When [W(OH)4(H2O)2](aq) (distorted octahedral, triplet) is calculated with B3LYP-D4/C-PCM with no outer waters, the shortest W–OH bond length is 1.959 angstrom, the longest W–O(hydroxo) distance is 2.017 angstrom, the shortest W–O(aqua) bond length is 2.243 angstrom and the largest W–O<sub>w</sub> bond distance is 2.294 angstrom.